When alpha-SrSi2(001) surface (6.5 Å thick layer) is calculated with revTPSS, the electron work function is 3.36 eV. When tetragonal Ti4CN3(110) surface (P4/mmm) (8.5 Å thick layer) is calculated with PBEsol, the electron work function is 3.20 eV. When CuAu-I-type NiMn(110) surface (10.2 Å thick layer) is calculated with LDA, the electron work function is 4.37 eV. When a 2D slab of Zr2Ti2Te3Se5 is calculated with PBEsol, the electron work function is 5.10 eV.